Computed values

When a (11-20)-oriented LaAlSi₂ surface (space group P-3m1) (8.3 Å thick film) is calculated with HISS+SOC, the computed electronic band gap is 0.00 eV.
We ran SCAN+rVV10 on sulfur incorporated on the selenium sublattice (S_Se) in NiSeO₄ (space group Cmcm) (substitution level 1/6) (remark: doubtful: it includes the strain energy of another functional's geometry) and found that its substitutional energy is -3.37 eV.
When Cu2ZnSnS4 (space group I-42m) is calculated with HSE, the a-axis length is 5.432 Å and the lattice constant c is 10.95 Å. When Cu2ZnSnS4 (I-42m) is measured, a = 5.427, c = 10.848 Å (kesterite, powder, X-ray diffraction).
We ran HSE on a (001) film of Au3In (about 10 Å thick) (remark: doubtful) and found that its electron work function is 4.68 eV.